FeSO4 (Pnma) by r²SCAN+U => enthalpy of formation -1.64 eV/atom [expt.: FeSO4 (phase not stated): formation enthalpy = -928.4 kJ/mol (298 K)]
trigonal V6C5 by DFT (r2SCAN) => enthalpy of formation -0.66 eV/atom